Q: What does MACE-MPA-0 (machine-learned potential) give for tetragonal HfCoPdSi₂ in I4̄m2?
A: The polycrystalline shear modulus in the Voigt-Reuss-Hill approximation is 70.69 GPa, the E_VRH is 188.4 GPa, the elastic modulus C11 is 239.4 GPa, the elastic modulus C12 is 138.5 GPa, the elastic modulus C13 is 156.8 GPa and the elastic modulus C33 is 332.5 GPa.

Task: estimate the PBE+D3(BJ) result for rhombohedral In₃Te₄ in R3̄m (+0.8% (0001) biaxial strain).
Answer: (0001) out-of-plane strain -0.912 %